DFT results

- KRh2In9 (space group P6/mmm): r2SCAN volume per atom 24.6 Å³ per atom
- Rh2Cu (space group P-3m1): r2SCAN volume per atom 13.1 Å³ per atom
- Co3Ni2 (space group R-3m): r2SCAN volume per atom 10.6 Å³ per atom
- AcNiSn$_{2}$ (space group Cmcm): r2SCAN volume per atom 24.9 Å³ per atom
- Sc2TiIn (space group Ama2): r2SCAN volume per atom 21.6 Å³ per atom
- YZnGe (space group P$\bar{6}$m2): r2SCAN volume per atom 20.2 Å³ per atom
- GdYO2Se (space group P3m1): r2SCAN volume per atom 17.7 Å³ per atom
- MnCoP6 (space group C2/m): r2SCAN volume per atom 15.0 Å³ per atom